r2SCAN predicts that the (11-20) surface of La3MgAlS7 (P63) (ending in La over LaS2, from the bulk band edges) has a VBM depth below vacuum of 4.47 eV.
HSE06 gives the (001) surface plane of B (Pnnm, no. 58) (B termination above B and 3 B, from the bulk band edges) a VBM depth below vacuum of 5.17 eV.